First-principles data

Within r2SCAN meta-GGA, a substitutional O impurity at the N site (next to 2 Ti and 4 Zr) in monoclinic HfZr4TiN6 [Pm] (1 in 12) is found to have a substitution energy of -1.61 eV. monoclinic K2MgGeS4 [C2] was studied in DFT (PBEsol) (remark: doubtful), where its mh* (harmonic average over directions) equals 1.659 m_0. Within r2SCAN meta-GGA, a neutral Sr-on-Y antisite in SrYPb6 [Fm-3m] (32-atom cell) is found to have a DOS within ~0.4 eV of EF of 0.410 states/eV per atom. Within SevenNet-l3i5 (machine-learned potential), Ru substituting for Zr in AlB2-type ZrB2 [P6/mmm] (1 in 8) is found to have a substitution energy of 3.36 eV.